ErYAl2O6 in Pmc21; r²SCAN; ε_inf: 3.81; lowest zone-centre optical mode frequency: 108 cm⁻¹; highest zone-centre vibrational frequency including the LO shift: 765 cm⁻¹